DFT results

According to RPBE, Ru segregated at the Σ5 (310)[001] symmetric tilt grain boundary in bcc W (0.79 nm² per solute atom) (remark: the same calculation in r2SCAN missed its lab check) has a segregation energy from a substitutional site in bulk W (negative if bound) (most stable site) of -0.96 eV.